Simulation summary

| compound | case | functional | remark | vacuum level shift relative to the unmodified surface, referenced to the electrostatic potential deep in the slab [eV] |
|---|---|---|---|---|
| (2×1) Si(100) with H on every dimer atom, one each, plus 2.5 adsorbed HF per nm² | 1.18 nm² cell | r2SCAN+rVV10 | a rebuilt layer, which a real surface needn't reach; this method missed its lab check on level shifts | 0.32 |
| 1L-MoS2 after S → Cl exchange of 5.7 S per nm² | 1.40 nm² cell | r2SCAN+rVV10 | a rebuilt layer, which a real surface needn't reach | -0.66 |
| initially bare InP(110), after adsorbing 12.2 F per nm² | 1.47 nm² cell | rev-vdW-DF2//r2SCAN+rVV10 | a rebuilt layer, which a real surface needn't reach; r2SCAN+rVV10 missed its lab check on level shifts | 0.89 |
| 0.7 HF/nm² adsorbed on fluorinated α-Al2O3(0001) with an initial bridging-F coverage of 15.3 nm⁻² | 1.37 nm² cell | HSE06//r2SCAN+rVV10 | - | 0.45 |
| β-Si3N4(10-10) slab, initially unpassivated, carrying adsorbed chlorine at an areal density of 1.5 atoms/nm² | 1.32 nm² cell | r2SCAN+rVV10 | a rebuilt layer, which a real surface needn't reach | -0.24 |
| HF/hydroxylated Y2O3(111) (bixbyite, 2.1 HF per nm² adsorbed on a surface with 3.1 bridging OH per nm²) | 1.94 nm² cell | RPBE//r2SCAN+rVV10 | - | -0.54 |
| initially clean amorphous HfO2 with 10.0 O atoms per nm² each replaced by 2 F | 1.20 nm² cell | r2SCAN+rVV10 | a rebuilt layer, which a real surface needn't reach; one patch of a glass that a learned potential made; the slab may be too thin | 1.83 |
| fluorinated MgO (111) facet (13.1 bridging F/nm² before exchange) that has lost 4.4 O/nm² and gained 2 F for every O lost | 0.92 nm² cell | rev-vdW-DF2//r2SCAN+rVV10 | a rebuilt layer, which a real surface needn't reach | 0.25 |